[r²SCAN+rVV10] BaInAlTe4 [#125], at T = 600 K: median mean free path of heat carriers = 17 nm, median group velocity v_g of the heat carriers = 1.5 km s⁻¹, median lifetime of heat-carrying phonons = 10 ps
[DFT-r2SCAN] tristrontium silicate (Sr3SiO5) [#130], at T = 300 K: median mean free path of heat carriers = 6.9 nm, median group velocity v_g of the heat carriers = 2.4 km s⁻¹, median lifetime of heat-carrying phonons = 3.2 ps